FrVBr3 (P63/mmc) | r2SCAN+U+rVV10 | average spin moment ms per V site including the moments it induces 3 μ_B
monoclinic MgFeGe2O6 (C2/c) | r2SCAN+U | average spin moment ms per Fe site including the moments it induces 4 μ_B
monoclinic Cs3TlV2Cl9 (C2/m) | r2SCAN+U+rVV10 | average spin moment ms per V site including the moments it induces 2.5 μ_B
triclinic Cd2FeGeO4 (P1) | r2SCAN+U | average spin moment ms per Fe site including the moments it induces 4 μ_B
BaSr2Cr2O8 (C2) | r2SCAN+U | average spin moment ms per Cr site including the moments it induces 1 μ_B
monoclinic MgVSi2O6 (C2/c) | r2SCAN+U | average spin moment ms per V site including the moments it induces 3 μ_B
perovskite SmTiO3 | r2SCAN+U | average spin moment ms per Ti site including the moments it induces 1 μ_B
monoclinic RbCoTiSe3 (P2_1/m) | DFT (r2SCAN) | average spin moment ms per Co site including the moments it induces 1.77 μ_B
AgNiF6 (P21/c) | r2SCAN+U | average spin moment ms per Ag site including the moments it induces 1.9 μ_B | average spin moment ms per Ni site including the moments it induces 1.1 μ_B
C12H8MnN10 (P-1) | r2SCAN+rVV10 | average spin moment ms per Mn site including the moments it induces 5 μ_B
tetragonal YMn2Si2C (P4/mmm) | DFT (r2SCAN) | average spin moment ms per Mn site including the moments it induces 2.28 μ_B
tetragonal Sc2ZrZn (P4/mmm) | DFT (r2SCAN) (remark: With all its spins parallel, the crystal lies 3.0 meV per spin above this order in r2SCAN, which is far less than in the model. So its spins don't follow the model, and none of these values can be relied on) | average spin moment ms per Zr site including the moments it induces 0.51 μ_B
triclinic K4FeO4 (P-1) | r2SCAN+U | average spin moment ms per Fe site including the moments it induces 4 μ_B
Sr4Mn2O7 (P21/c) | DFT (r2SCAN) | average spin moment ms per Mn site including the moments it induces 3.9 μ_B
MgNiP2O7 (C2) | r2SCAN+U | average spin moment ms per Ni site including the moments it induces 2 μ_B
triclinic AgMg2WO6 (P1) | DFT (r2SCAN) | average spin moment ms per Ag site including the moments it induces 1 μ_B
LiIrF5 (C2/c) | DFT (r2SCAN) (remark: Some of its fitted couplings may be false, so none of these values can be relied on) | average spin moment ms per Ir site including the moments it induces 1 μ_B
Co(H2PO4)2·2H2O (P21/c) | r2SCAN+U+rVV10 | average spin moment ms per Co site including the moments it induces 3 μ_B
orthorhombic BaPr2NiO5 (Immm) | DFT (r2SCAN) | average spin moment ms per Ni site including the moments it induces 1.91 μ_B
tetragonal Zr2Co2Ag (P4/mbm) | DFT (r2SCAN) | average spin moment ms per Co site including the moments it induces 0.84 μ_B
orthorhombic CsAlVF6 (Imma) | r2SCAN+U | average spin moment ms per V site including the moments it induces 3 μ_B
orthorhombic OsCl4 (Cmmm) | r2SCAN+rVV10 | average spin moment ms per Os site including the moments it induces 2 μ_B
triclinic Li5Ni3Mn2O10 (P-1) | r2SCAN+U | average spin moment ms per Mn site including the moments it induces 3 μ_B
InCrF6 (C2/m) | r2SCAN+U+rVV10 | average spin moment ms per Cr site including the moments it induces 3 μ_B